According to PBE, the (010) TaWO₄ surface (space group Cmmm) (film 3.6 angstroms in thickness) has a work function of 5.09 eV.